crystal & space group & case & functional & result \\
\hline
WMoO6 & P21/m & +2.25% biaxial strain in the (001) plane & rev-vdW-DF2 & lattice constant a 3.927 Å; b lattice parameter 3.822 Å; lattice parameter c 13.76 Å; theoretical density 6.049 g/cm³; nearest-neighbor distance averaged over all atoms 1.792 Å; shortest W–neighbor distance in the first coordination shell 1.709 Å \\
Hf$_3$ZrSe$_4$Te$_4$ & - & 2D form, strained -3% along both in-plane axes & PBE & computed VBM–CBM gap 0.00 eV \\